Calculated properties

N substituting for O near the a-SiO$_{2}$/a-InGaZnO$_{4}$ interface, 3.0 Å into the a-InGaZnO$_{4}$ from interface 1; HSE06 hybrid DFT (remark: one site in one model; the glass itself may hold the carrier; includes a wider rearrangement of the stack; an unsure charge correction; this method missed its lab check); thermodynamic charge-state transition energy (+5/-1) measured from the valence band top of amorphous InGaZnO$_{4}$: 2.33 eV